Computed values

With HSE06, we obtain for interstitial Au in wurtzite ZnO (P63mc) a shortest Au–O bond length, q = +1 of 1.96 angstrom. With r²SCAN, we obtain for an O atom (bonded to 2 Ga and 1 Zn; 3.18 Å from the defect) at interstitial H (charge -1; as a hydroxyl; nearest metals Ga at 2.4 Å, Zn at 2.6 Å, In at 2.7 Å, In at 2.7 Å and Zn at 3.0 Å) in In-Ga-Zn oxide (amorphous, 1:3:6 metal atomic ratio) (remark: such values missed their lab check; a learned potential made the glass; metals trap two of the electrons, and in HSE06 such forms are almost never as stable as charge +1) a NQCC C_Q for ¹⁷O of 4.81 MHz and an electric field gradient asymmetry parameter of 0.58. With r2SCAN+rVV10, we obtain for Mg single atom + 21.8° 5/7 tilt GB (B-B bonds) in free-standing h-BN monolayer (at the transition state for passing through) a ΔE_def(sheet) of 7.19 eV. With ωB97M-V//ωB97X-D3(BJ), we obtain for cleavage of free NbF5⁺ into NbF4 and F with the charge retained on the F fragment (remark: not checked against measurements) a fragmentation energy at 0 K of 9.44 eV. With rev-vdW-DF2, we obtain for an adlayer of atomic Ru on Ru(10-11) (0.93 nm² cell) (remark: not checked against measurements) an adlayer formation energy per adsorbate at 1.1/nm², with bulk Ru as the reference state of 0.82 eV and an adlayer formation energy per adsorbate at 15.1/nm², with bulk Ru as the reference state of -0.02 eV. With scalar-relativistic ωB97M-V, we obtain for a neutral Nb atom interacting with a neutral Mo atom in vacuum (lowest electronic state found, relative to the separate atoms) (remark: not checked against measurements) an interaction energy at a separation of 0.7 Å of 840.8 eV, an interaction energy at a separation of 0.8 Å of 508.7 eV, an interaction energy at a separation of 0.9 Å of 302.8 eV, an interaction energy at a separation of 1 Å of 178.9 eV, an interaction energy at a separation of 1.1 Å of 105.4 eV and an interaction energy at a separation of 1.2 Å of 61.20 eV. With r2SCAN+rVV10, we obtain for rutile-structured TiO2 with 2 lanthanum substituted for titanium and 1 missing oxygen atom per 8 formula units (lowest arrangement found, (110) film at +2% biaxial strain, space group P1, the ideal rutile cell's axes a ≤ b) (remark: this method missed its lab check; the rutile cell is partly reconstructed; for one orientation of the dopants; r2SCAN+rVV10 missed a lab check of how strain shifts anatase's soft mode; undoped rutile TiO2 comes out much too soft) a wavenumber of the soft transverse optical phonon polarised along a of 190 cm^-1, a soft phonon frequency for polarization along b of 148 cm^-1, a soft-mode frequency along the c axis of 200 cm^-1, a Δε_soft/ε_ion along a of 0.12, a fractional soft-mode contribution to ε_ion along b of 0.11 and a ratio of the soft-mode dielectric strength to the ionic permittivity along c of 0.17. Calculations on an In atom (bonded to 6 O; 3.49 Å from the defect) at interstitial H (charge -1; as H on metal; nearest metals Zn at 1.6 Å, Ga at 2.0 Å, Zn at 3.0 Å, Zn at 3.1 Å and In at 3.2 Å) in low-density non-crystalline InGaZnO4 (mass density 5.53 g/cm³) with r²SCAN (remark: such values missed their lab check, which had only other elements; a learned potential made the glass; usually not the lowest form at this charge) yield a ¹¹⁵In quadrupolar coupling constant C_Q of 225 MHz and an electric field gradient asymmetry parameter of 0.89.